Computed values

According to ωB97X-D3(BJ), the gas-phase addition MoOCl3 + BCl3 → Mo(BCl2O)Cl4 has a B–Cl distance in the product (broken bond) of 4.28 Å, a MBO of the broken B–Cl bond in the product of 0.00, a product Mo-Cl bond length (bond formed by the reaction) of 2.22 Å, a Mo-Cl Mayer BO (bond formed, product) of 1.20, a product B-O bond length (bond formed by the reaction) of 1.35 Å and a B-O Mayer BO (bond formed, product) of 1.28. At the ωB97X-D3(BJ) level, an intermediate of the gas-phase ligand exchange RhHCl2 + BH3 → RhH2Cl + BH2Cl (triplet, with both the old and the new bonds, off the path) shows a B–Cl distance (bond formed in the reaction) of 1.88 Å and a Mayer bond order for the boron–chlorine bond established in the course of the reaction of 0.92.